Computed values

Calculations on a (010) slab of monoclinic Sc2CoSiGe [C2/m] (film 7.8 angstroms in thickness) with r2SCAN yield an average nearest-neighbor distance of 2.436 Å, a film thickness (nucleus to nucleus) of 6.405 Å and a shortest interatomic contact of 2.145 Å. With PBEsol, we obtain for Te substituting for Al in AlN [F-43m] (1 in 27) (remark: doubtful) a total spin moment per cell of 0.333 Bohr magnetons and a largest local magnetic moment (spin contribution) of 0.026 Bohr magnetons.